PBEsol+DMFT predicts that HfTiO4 in Pnc2 has a largest lasting moment of a d shell in the paramagnet of 0.000 μB and a largest instantaneous moment of a d shell of 1.160 μB.
PBEsol+DMFT gives a neutral vacancy on the Fe sublattice in tetragonal Cr₂FeRhN in #123 (30-atom simulation cell) a largest lasting moment of a d shell in the paramagnet of 1.044 μB and a largest instantaneous moment of a d shell of 2.249 μB.
PBEsol+DMFT gives Nb substituting for Ti in TiMnTe4 in P-3m1 (1 in 4) a largest lasting moment of a d shell in the paramagnet of 3.096 μB and a largest instantaneous moment of a d shell of 3.332 μB.
PBEsol+DMFT gives a Mn-for-Ir substitution (next to 8 Ir and 4 Rh) in tetragonal VIr₆Rh in #123 (1 in every 24 substituted) a largest lasting moment of a d shell in the paramagnet of 3.149 μB and a largest instantaneous moment of a d shell of 3.430 μB.
PBEsol+DMFT predicts that a Ge-for-Sn substitution in A15 V₃Sn (1 in every 8 substituted) has a largest lasting moment of a d shell in the paramagnet of 0.428 μB and a largest instantaneous moment of a d shell of 1.965 μB.
PBEsol+DMFT gives a neutral vacancy on the Ga sublattice in tetragonal Mn₂ZnGa in #123 (32-atom simulation cell) a largest lasting moment of a d shell in the paramagnet of 3.191 μB and a largest instantaneous moment of a d shell of 3.407 μB.
PBEsol+DMFT gives tetragonal Ba₂RhH₅ in #107 a largest lasting moment of a d shell in the paramagnet of 0.018 μB and a largest instantaneous moment of a d shell of 1.022 μB.
PBEsol+DMFT gives BaNi3P2 in C2/m a largest lasting moment of a d shell in the paramagnet of 0.091 μB, a largest instantaneous moment of a d shell of 1.005 μB and a mass enhancement of the quasiparticles of 1.298.
PBEsol+DMFT gives trigonal CsMnCrF₆ in #149 a largest lasting moment of a d shell in the paramagnet of 4.913 μB and a largest instantaneous moment of a d shell of 4.921 μB.
PBEsol+DMFT predicts that CaTi2O4-type magnesium chromite (remark: not the ground state) has a largest lasting moment of a d shell in the paramagnet of 2.895 μB and a largest instantaneous moment of a d shell of 3.038 μB.
PBEsol+DMFT gives the (110) surface of RuO2 in P42/mnm (6.3 Å film) a largest lasting moment of a d shell in the paramagnet of 0.814 μB, a largest instantaneous moment of a d shell of 1.818 μB and a mass enhancement of the quasiparticles of 1.793.
PBEsol+DMFT gives the (010) surface of CaMnF6 in C2/m (5.7 Å film) a largest lasting moment of a d shell in the paramagnet of 2.936 μB and a largest instantaneous moment of a d shell of 3.088 μB.